Computed values

Within DFT (LDA), the (001) surface of ZrInSn in Cmcm (8.3 Å film) is found to have a workfunction of 4.31 eV.
Within BEEF-vdW, a (111)-oriented surface of MgGa3 in Pm-3m (9.5 Å thick film) is found to have a workfunction of 4.04 eV.
Experiment gives VO2 (P21/c) a work function of 4.81 eV. A (110)-oriented surface of vanadium dioxide in Cmcm (4.7 Å thick film) was studied in WC, where its workfunction equals 5.66 eV.
Within HSE12, a (100)-oriented surface of PbTe3 in P4/nmm (8.9 Å thick film) is found to have a workfunction of 4.65 eV.
A (10-10)-oriented surface of UCuGa in P6_3/mmc (7.9 Å thick film) was studied in DFT (r2SCAN), where its workfunction equals 4.63 eV.
Within DFT-PBEsol, the (0001) surface of Co2GaGe2 in P-3m1 (9.4 Å film) is found to have a workfunction of 4.67 eV.
Fe substituting for Mo (next to 2 S and 4 Se) in a sheet of NbMo3S4Se4 (16.7% Fe) was studied in DFT-PBEsol, where its workfunction equals 5.30 eV.
A (11-20)-oriented surface of VMoN2 in P-6m2 (4.2 Å thick film) was studied in HSE12s, where its workfunction equals 4.05 eV.
Within DFT (r2SCAN), the (10-11) surface of Au2AgZn4 in R-3m (11.1 Å film) is found to have a workfunction of 4.11 eV.
A slab cut parallel to the (100) plane of PdAu4Ag3 (~10 Å slab cut parallel to {110} of the tetragonal parent structure, with Cu occupying the outermost Ag sites) was studied in DFT (r2SCAN), where its workfunction equals 4.91 eV.
Within DFT (r2SCAN), a (010)-oriented surface of Ca3Pd2Sn3 in C2/m (9.2 Å thick film) (remark: doubtful: the cells may differ in a second way, such as a distortion that only some of them made, so their differences needn't come from the stated change) is found to have a workfunction of 3.00 eV.
A (100)-oriented surface of Mg4Zr5 in I4/mmm (9.4 Å thick film) was studied in DFT (LDA), where its workfunction equals 3.58 eV.